AlN, N vacancy, charge -2, spin 1/2, about Cs symmetry, nucleus: Al with 4 N at 1.86 to 1.90 Å, 5.24 Å from the atom with the most spin, mean of 2 alike by HSE06 hybrid DFT (remark: the isotropic part lacks core polarization) -> smallest-magnitude principal value of the ²⁷Al hyperfine tensor 26.9 MHz, ²⁷Al principal hyperfine constant A<sub>ii</sub> (middle in magnitude) 27.2 MHz, largest-magnitude principal value of the ²⁷Al hyperfine tensor 32.1 MHz